Simulation summary

Task: estimate the PET-MAD-S 1.6 (machine-learned potential) result for AlPO₄ (aluminium orthophosphate) (No. 82) ((001) plane strained biaxially by +2%).
Answer: strain energy per atom 1.723 meV atom⁻¹ and average in-plane stress (tensile positive) 0.861 GPa

Q: What does rVV10 give for ordered W₀.₅Mo₀.₅S₁.₂₅Se₀.₇₅ (No. 156) ((0001) plane strained biaxially by +1.2%)?
A: The strain energy per atom is 4.099 meV atom⁻¹ and the average in-plane stress (tensile positive) is 2.725 GPa.

Q: What does EAM (force field) give for Co2Ni3Cu2 (R3m) (-1% biaxial strain in the (0001) plane)?
A: The strain energy per atom is 2.506 meV atom⁻¹ and the average in-plane stress (tensile positive) is -3.667 GPa.

Task: estimate the PW91 result for ordered GaP₀.₂₅As₀.₂₅Sb₀.₅ (No. 8) ((001) plane strained biaxially by -1.6%).
Answer: strain energy per atom 4.835 meV atom⁻¹ and average in-plane stress (tensile positive) -1.806 GPa

Q: What does DFT (PBE) give for Mg₂SO (No. 123) ((001) plane strained biaxially by +1%)?
A: The strain energy per atom is 1.613 meV atom⁻¹ and the average in-plane stress (tensile positive) is 1.879 GPa.

Q: What does SevenNet-l3i5 (machine-learned potential) give for Fe₄Co₃Ni intermetallic (No. 25) ((010) plane strained biaxially by +1%)?
A: The strain energy per atom is 2.492 meV atom⁻¹ and the average in-plane stress (tensile positive) is 3.594 GPa.

Task: estimate the DFT (PBEsol) result for a freestanding sheet of WSSe (-0.75% in-plane biaxial strain).
Answer: strain energy per atom 1.999 meV atom⁻¹ and mean normal membrane stress (tension positive) -1.307 N/m

Q: What does optB88-vdW give for chalcopyrite silver indium disulfide (No. 122) ((110) plane strained biaxially by -3%)?
A: The strain energy per atom is 10.23 meV atom⁻¹ and the average in-plane stress (tensile positive) is -2.155 GPa.